{"formula": "a C vacancy near the interface of SiO2 on the polar faces of 4H-SiC (model 3)", "case": "5.8 Å into the 4H-SiC from interface 2, the C face, (000-1), of 4H-SiC against SiO2, at a site bonded to 4 Si", "xc": "hybrid DFT (HSE06)", "remark": "one site in one model; this method missed its lab check", "transition level above valence band of 4H-SiC (+2/+1) [eV]": 1.47, "transition level below conduction band of 4H-SiC (+2/+1) [eV]": 1.66, "transition level above valence band of amorphous SiO2 (+2/+1) [eV]": 4.19, "transition level below conduction band of amorphous SiO2 (+2/+1) [eV]": 3.28, "transition level above valence band of 4H-SiC (+1/0) [eV]": 1.57, "transition level below conduction band of 4H-SiC (+1/0) [eV]": 1.56}